| Formula | Symmetry | Functional | Result |
|---|---|---|---|
| CsTiSnCl$_{6}$ | C2 | r²SCAN+U+rVV10 | magnitude of the Ti spin magnetic moment with spin-orbit coupling 0.83 μ_B; net spin moment with SOC 1.00 μB per formula unit |
| RbBiF$_{6}$ (rubidium hexafluorobismuthate) | P4$_{2}$/mcm | r2SCAN meta-GGA | conduction-band density-of-states effective mass 1.5 m_e; effective density of states at the conduction band edge at room temperature 4.5e+19 cm⁻³; energy difference between the first and second conduction bands 0.18 eV; hole effective mass m$_{h}$* 19 m_e; effective hole mass for density of states calculations 20 m_e; valence-band effective DOS at room temperature 2.2e+21 cm⁻³ |
| Ca3Si5 | Fdd2 | r2SCAN meta-GGA | wavelength at the reflectance minimum 470 nm; R at the reflectance dip 41 % |
| Ho2(CO3)(OH)4 | P21/c | r²SCAN+rVV10 | electric field gradient (EFG) V$_{zz}$ at carbon nuclei 2.83 ×10²¹ V/m²; asymmetry parameter of the electric field gradient at C 0.21 |